Calculated properties

Formula & Space group & System & Method & Result & experimental value \\
\hline
VBiO$_{4}$ & P4/nbm & - & HSE06 & theoretical band gap 2.28 eV & - \\
CsCl-type AuLu(1 1 0) surface & - & d$_{slab}$ = 10.0 Å & AM05 & density of states within about 0.2 eV of the Fermi energy 0.657 states/eV per atom & - \\
K3Sb & P63/mmc & (0001) surface, 21.4 Å film & GGA-PBEsol & theoretical E$_{g}$^dir 0.529 eV & bulk K3Sb (α, P63/mmc): band gap 1.1 eV \\
cubic K$_{2}$SiF$_{6}$ & Fm$\bar{3}$m & neutral K vacancy defect, 36-atom simulation cell & PBE+D3 & net magnetic moment of the simulation cell (spin only) 0.999 μ_B; largest atomic spin magnetic moment 0.049 μ_B & - \\